Calculated properties

formula; space group; system; method; remark; result
intermediate of HO₂⁻-mediated oxidation of the Si–Si bond of SiH(SiH₃)₂–SiH₃, a cluster model of silicon, in water; -; "2 further explicit waters, etchant at 1 mol/L, multistep oxidation; at this point: with the bond whole"; B3LYP-D4/C-PCM; -; Si–Si distance to the leaving group 2.382 Å
2H-MoS2; P63/mmc; C on S's site next to F on S's site, 2H polytype, at the measured lattice, charge -1, Cs symmetry, local vibrational mode: the 2nd highest of 4; r²SCAN; -; "fraction of the mode's kinetic energy localized on the defect's C atom 0.93; higher of the kinetic energy distribution (KED) fractions for the 2 molybdenum atoms 1.99 Å from the defect's carbon 0.03; kinetic energy fraction of the mode localized on the smaller contributor of the 2 Mo neighbors at 1.99 Å from the defect C 0.02; vibration angle of the defect's C atom with respect to the c-axis 90 degrees"
tetragonal P4mm PbZr₀.₅Ti₀.₅O₃(001) ferroelectric capacitor with Pd(001) electrodes under short-circuit boundary conditions; -; 17 cation planes thick, ending in (Zr,Ti)O2, ordered alloy, fcc Pd strained to fit the film, abrupt single-domain model; PBEsol on r2SCAN+rVV10 geometries; "the same calculation in HSE06 missed its lab check; sensitive to spin"; "electron injection barrier at the electrode from which the polarization points away 1.46 eV; Schottky barrier for electrons Φ_Bn (P toward the contact) 0.37 eV; hole barrier Φ_h at the interface with negative bound polarization charge 0.95 eV; hole Schottky barrier height with polarization pointing toward the interface 2.03 eV"
gaseous Fe(NO)2; -; name: dinitrosyliron; ωB97M-V//ωB97X-D3(BJ); spin-contaminated; "contribution of iron 3d atomic orbitals to the molecular orbital holding the excess electron in the relaxed anion 54 %; contribution of iron 4s atomic orbitals to the molecular orbital holding the excess electron in the relaxed anion 44 %"
4H-SiC (P63mc) with a substitutional Tl concentration of 1.3×10²¹/cm³ (2.78% of C lattice sites); -; periodic array of neutral dopants, site beside 4 Si (hexagonal), at the undoped r2SCAN lattice, site symmetry 3m, no spin-orbit coupling; LAK on r2SCAN geometries; "not checked against measurements; another form is close in energy, and other methods may prefer it"; "calculated band center of the third-lowest majority-spin impurity band in the gap above the VBM 1.91 eV; calculated bottom of the third-lowest majority-spin impurity band in the gap (above the valence band edge) 1.53 eV; calculated top of the third-lowest majority-spin impurity band in the gap (above the valence band edge) 2.20 eV; filling fraction of the third-lowest majority-spin impurity band inside the gap 98 %; share on Tl of the third-lowest majority-spin impurity band in the gap 31 %; share on Tl's neighbors of the third-lowest majority-spin impurity band in the gap 25 %"
gas-phase dissociation AsH2(hmds)⁻ (in loosely held pieces) → AsH(hmds)⁻ + H; -; hmds: bis(trimethylsilyl)amido; ωB97M-V//ωB97X-D3(BJ); not checked against measurements; 0 K dissociation energy 1.60 eV
Si dangling bond (backed by three C) with added S near the interface of nitrided SiO2 on the polar faces of 4H-SiC; -; 0.7 Å into the 4H-SiC from interface 1, the Si face, (0001), of 4H-SiC against nitrided SiO2; HSE06; "one site in one model; the passivant also bonds to other atoms"; "net spin magnetic moment in charge state +1 0.00 μB; d(S–N), shortest bond of the S atom, q = +1 1.839 Å; IAO charge of the S atom, charge state +1 0.05 e"
SiMe3Cl adsorbed on chlorinated α-Al2O3(0001), with 5.1 terminal Cl and 5.1 bridging OH per nm²; -; coverage 0.73 per nm², intact; HSE06-D3//r2SCAN+rVV10; not checked against measurements; energy of adsorption, negative when adsorption is favorable -0.47 eV
SiH₃Cl adsorbed on the Si-terminated Mo₃Si(110) surface pre-covered by 8.9 Cl nm⁻²; -; 1.35 nm² cell; r2SCAN+rVV10//rev-vdW-DF2; the same calculation in rev-vdW-DF2 missed its lab check on clean surfaces; E_ad (negative = bound) -0.33 eV
alpha-quartz silicon(IV) oxide; -; C_Si–Al_Si, in its lowest form at each charge; HSE06; not checked against measurements; relaxation volume ΔV_rel of the 0 charge state 0.1 Å^3
gaseous Y(iPr-fmd); -; name: (N,N'-diisopropylformamidinato)yttrium; binary-encounter-Bethe (BEB) theory on G0W0 levels//ωB97X-D3(BJ); not checked against measurements; "electron-impact ionisation rate coefficient for Maxwellian electrons at kT = 2 eV 7.4e-15 m³/s; electron-impact ionisation rate coefficient for Maxwellian electrons at kT = 3 eV 2.5e-14 m³/s; electron-impact ionisation rate coefficient for Maxwellian electrons at kT = 5 eV 8.4e-14 m³/s; electron-impact ionisation rate coefficient for Maxwellian electrons at kT = 10 eV 2.9e-13 m³/s"
amorphous indium-zinc oxide (1:5 In:Zn); -; O atom (neighbours Zn at 1.98 Å (which has 4 O), Zn at 1.98 Å (4 O), In at 2.18 Å (6 O), In at 2.18 Å (6 O)), defect-free, quenched sample 3; LAK ΔSCF on r2SCAN geometries; "not checked against measurements; a learned potential made the glass"; O 1s binding energy relative to the average for oxygen in the defect-free film 0.03 eV
gas-phase formation of Ga(CH₃)₂(PH₂) and CH₄ from Ga(CH₃)₃ and PH₃ by protonolysis; -; -; transition-state theory with Eckart tunneling on r2SCAN-D4//ωB97X-D3(BJ); the same calculation in ωB97M-V missed its lab check on rates; "log10 of the bimolecular rate constant in cm³/(molecule·s) at 100 °C (high-pressure limit) -24.7; log10 of the bimolecular rate constant in cm³/(molecule·s) at 200 °C (high-pressure limit) -22.4; log10 of the bimolecular rate constant in cm³/(molecule·s) at 300 °C (high-pressure limit) -20.7; log10 of the bimolecular rate constant in cm³/(molecule·s) at 400 °C (high-pressure limit) -19.5"
Br-substituted NiAl(100) (Al-terminated, one Al → Br, site depth 2.9 Å); -; -; rev-vdW-DF2; run without spin, though it may be magnetic; "z(Br) − z(top atoms of clean surface) -3.03 Å; distance of Br from the ideal lattice position 0.18 Å; Br–Ni NN distance 2.49 Å; Br–Al NN distance 2.78 Å; Bader charge of the bromine atom -0.54 e; maximum displacement of the host atoms 0.28 Å"
prereaction complex for gas-phase formation of Al(OH)₃ and CH₄ from Al(CH₃)(OH)₂ and H₂O by protonolysis; -; singlet; ωB97X-D3(BJ); -; "r(H–C) for the bond made in the reaction 3.84 Å; Mayer bond index of the H-C bond that the reaction creates 0.00"
bare Ru(0001); -; "surface Ru atom (bonded to 9 Ru, and to C and Ru of the adsorbate; 0.1 Å above the adsorbate-free surface's top heavy atom) beside intact adsorbed RuCp2, coverage 0.99 per nm²"; r2SCAN on r2SCAN+rVV10 geometries; partly dissociated, with a bond stretched by over 18%; "Ru Bader charge (ground state) 0.08 e; atoms-in-molecules (AIM) charge on Ru with the core vacancy present and its charge counted -0.22 e"
reaction Sc(N(CH3)2)* + H* → Sc* + HN(CH3)2* on Sc/Si-terminated ScSi(010) (axes c < a < b); -; -; harmonic transition-state theory on rev-vdW-DF2; "this method missed its lab check on barriers; the saddle is only one stage's, and another may be higher; DFT didn't follow the whole path"; "lg(k_f/s⁻¹) at 200 °C, site-normalised, unit coverages -4.9; lg(k_f/s⁻¹) at 300 °C, site-normalised, unit coverages -1.8; lg(k_f/s⁻¹) at 400 °C, site-normalised, unit coverages 0.4; log10 of the reverse rate constant in s⁻¹ at 300 °C, per site at unit coverages 10.3"
Ge(100)-(2×1), with one OH and one H on each dimer, and every OH on the same side of the row; -; etch step (*Ge)2(*GeH)Ge(OH) + HBr(g) → (*Ge)2GeBr(OH) + *GeH2 (HBr breaking the Ge-Ge dimer bond), at the Ge that starts bonded to O at 1.80, Ge at 2.44, Ge at 2.45 and Ge at 2.51 Å, whose 2.51 Å bond breaks, 1.28 nm² cell; r2SCAN+rVV10; its k-points omit Γ, so the gap may be too wide; "slab valence band maximum (VBM) including surface states, relative to vacuum, before reaction -5.08 eV; pre-reaction lowest unoccupied energy level of the slab with respect to vacuum -3.68 eV"
thermal ALD of CuAl on Al/Cu-terminated η2-CuAl(001) (axes b < c < a) from Cu(hfac)2, then AlI3, then H2; -; doses: 10 Pa for 2 s then 100 Pa for 10 s then 100 Pa for 10 s, with 5 s purges, hfac: hexafluoroacetylacetonate; a mean-field microkinetic model on optB88-vdW//rev-vdW-DF2 (worse than guessing on published processes); "this model missed its lab check; the precursor already loosens a ligand as it lands; the model has no sink for the precursor's carbon, so any that stays limits growth; saturation is unsure, as dense layers rebuild the surface; no growth of CuAl, with solid Al2O3 favoured; that may be false, as this functional puts deposition too far uphill"; "net Al growth per cycle at 100 °C -0.0068 atoms/nm²; net Cu growth per cycle at 100 °C 0.00 atoms/nm²; net Al growth per cycle at 300 °C -0.049 atoms/nm²; net Cu growth per cycle at 300 °C 0.00 atoms/nm²"
Ta₄₅Al₃₀N₂₅ with an amorphous structure; -; melt-quenched; r2SCAN on PBEsol geometries; a learned potential made the glass; "approximate relative weight of Ta states in the projected DOS at E_F 88 %; approximate relative weight of Al states in the projected DOS at E_F 5 %; approximate relative weight of N states in the projected DOS at E_F 6 %"
O vacancy near the interface of SiO₂ on Si₀.₅Ge₀.₅(001) strained to Si; -; 5.7 Å into the amorphous SiO2 from interface 1, total charge 0, reaction: Si-Si + HF → Si-F + H-Si; r2SCAN+rVV10; "one path at one site in one model; the reactants have a lower arrangement; not checked against measurements"; relative energy of the initial state (zero: separated neutral site and HF gas molecule) -0.21 eV
silicon carbodiimide nitride; Aea2; Wᵢ; DD-RSH-CAM; -; nearest-neighbor W-C distance (charge state -3) 2.08 Å
amorphous In-Ga oxide (In:Ga = 1:5); -; "O atom (neighbours Ga at 1.82 Å (which has 4 O), Ga at 1.86 Å (5 O), Ga at 2.10 Å (5 O); 2.21 Å from the defect) at an O vacancy (charge +2; the missing O was bonded to 3 Ga; nearest metals Ga at 2.0 Å, Ga at 2.0 Å, Ga at 2.3 Å, Ga at 2.8 Å and Ga at 3.0 Å)"; LAK ΔSCF on r2SCAN geometries; "not checked against measurements; a learned potential made the glass; without the cell's charged background, about 0.2 eV higher per unit of positive charge"; O 1s binding energy relative to the average for oxygen in the defect-free film 0.49 eV
a-In–Ga–Zn–O with cation ratio In:Ga:Zn = 1:2:1; -; "O atom (bonded to 2 Ga and 2 Zn; 3.94 Å from the defect) at interstitial H (charge -1; as H on metal; nearest metals Ga at 1.6 Å, Zn at 2.1 Å, In at 2.8 Å, Zn at 3.0 Å and Zn at 3.2 Å)"; r²SCAN; "such values missed their lab check; a learned potential made the glass; usually not the lowest form at this charge"; "nuclear quadrupole coupling constant C_Q of ¹⁷O 1.60 MHz; quadrupolar asymmetry 0.81"
SrTiO₃(001) (tetragonal, TiO₂-terminated), starting from the bare surface, with 5.0 O per square nanometre exchanged for 2 F apiece; -; 1.21 nm² cell; r2SCAN+rVV10; "a rebuilt layer, which a real surface needn't reach; from a provisional projection; the slab may be too thin"; "initial-state average ICOHP of the back bonds to O left unbroken, for surface Ti that gains 3 added F neighbors -4.95 eV; mean ICOHP per intact Ti–O back bond in the modified surface, surface Ti carrying 3 added F -5.77 eV"
reaction 3 NiCp(NO)(g) + AlCl3(g) → Ni3Al(s) + 6 C2H2(g) + 3 CO(g) + 3/2 N2(g) + 3 HCl(g); -; -; RPBE//rev-vdW-DF2; this method missed its lab check, putting depositions too far uphill; "ΔE_el for the reaction 10.22 eV; Δ_rG at 200 °C, p_i = 1 bar for every gas 2.05 eV; Δ_rG at 300 °C, p_i = 1 bar for every gas 0.56 eV; Δ_rG at 400 °C, p_i = 1 bar for every gas -0.95 eV"
OH-terminated amorphous Ta₂O₅ (4.7 OH/nm²); -; reaction O-H* + AlCl3 → O-AlCl2* + HCl (first ligand exchange), 1.27 nm² cell; transition-state theory on rev-vdW-DF2//r2SCAN+rVV10; "r2SCAN+rVV10 missed its lab check on barriers; a higher saddle may lie on the way; one patch of a glass that a learned potential made; other bonds change too"; "lg(k/s⁻¹), adsorbed state → TS, at 100 °C -2.4; lg(k/s⁻¹), adsorbed state → TS, at 200 °C 0.9; lg(k/s⁻¹), adsorbed state → TS, at 300 °C 3.0; lg(k/s⁻¹), adsorbed state → TS, at 400 °C 4.5"
H₃O⁺-assisted Si–O bond cleavage by H₃PO₄ in the low-k organosilicate cluster model Si(CH₃)₂(OH)-OSi(OH)₃ in aqueous solution; -; 3 further explicit waters, etchant at 1 mol/L, its parts already together, associative path; PBE0-D3(BJ)/SMD//B3LYP-D4; this method missed its lab check; "Gibbs energy change ΔG for forming the prereaction complex from the separated reactants at 25 °C 8.5 kJ mol⁻¹; first transition-state free energy referenced to the reactants at infinite separation (silicon–oxygen bond formation, 25 °C) 60.7 kJ mol⁻¹; ΔG of the adduct intermediate with respect to the separate reactants at 25 °C 50.6 kJ mol⁻¹; relative Gibbs energy of TS2 at 25 °C (Si-O cleavage and 2 H transfers, separated reactants set to zero) 95.9 kJ mol⁻¹; free energy of the product complex with respect to the isolated reactants at 25 °C 10.4 kJ mol⁻¹"
tantalum(III) nitride; P6̄m2; La diffusion by exchange with a vacancy, on Ta's site, paired with a vacancy of Ta; RPBE on r2SCAN geometries; "not checked against measurements; may not be converged with the cell's size; a structure wasn't relaxed in its final electronic state"; solute–vacancy binding energy (positive = attractive) 1.88 eV
cyclo[CCCH₂CH₂CCCHCH]* + O* → cyclo[CCCH₂CHCCCHCH]* + OH* on Ir(100); -; -; RPBE//rev-vdW-DF2; -; activation barrier from reactants adsorbed at infinite separation 1.27 eV
reaction 9 W(s) + WH2Cp2(g) → 10 WC(s) + 6 H2(g); -; -; rev-vdW-DF2; this method missed its lab check, putting depositions too far uphill; "ΔE_el for the reaction -6.65 eV; Δ_rG at 200 °C, p_i = 1 bar for every gas -10.30 eV; Δ_rG at 300 °C, p_i = 1 bar for every gas -10.79 eV; Δ_rG at 400 °C, p_i = 1 bar for every gas -11.28 eV"
Sb_Ru in a-Ru₇₂B₂₈; -; mean over sites; PBEsol on r2SCAN geometries; "not checked against measurements; a learned potential made the glass"; E_f of the substitutional defect relative to bulk Sb and bulk Ru 0.69 eV